Calculated properties

Within HSE06 hybrid DFT, (NH4)2Ge7O15 [C2/c] is found to have a calculated smallest valence-to-conduction band separation at the same k-point of 4.89 eV and a calculated Eg^SOC of 4.89 eV.